Simulation summary

DFT-r2SCAN gives ScHfRuRh (P4mm) a Rh 4d PDOS per atom integrated over occupied states of 8.4 and a rhodium 4d band centre (filled states only, Fermi level at zero) of -3.18 eV.

DFT-r2SCAN predicts that Ni₃Pd₂Cu (C2/m) has a Ni 3d PDOS per atom integrated over occupied states of 8.8, a nickel 3d band centre (filled states only, Fermi level at zero) of -2.15 eV, a Pd 4d PDOS per atom integrated over occupied states of 9.4, a palladium 4d band centre (filled states only, Fermi level at zero) of -2.98 eV, a Cu 3d PDOS per atom integrated over occupied states of 9.7 and a copper 3d band centre (filled states only, Fermi level at zero) of -2.53 eV.